Simulation summary

We ran r2SCAN on magnesium tin nitride in I-42d, No. 122 and found that its mass per unit volume is 5.091 g/cm^3, its average nearest-neighbor distance is 2.079 angstrom, its cell length a is 4.830 angstrom, its lattice parameter c is 9.563 angstrom and its mean bond length between the Mg site and its 4 nearest neighbours is 2.096 angstrom.
When Nb3CrC4 in Pm-3m, No. 221 is calculated with LDA (VWN), the magnetization M is 0.24 μB per atom.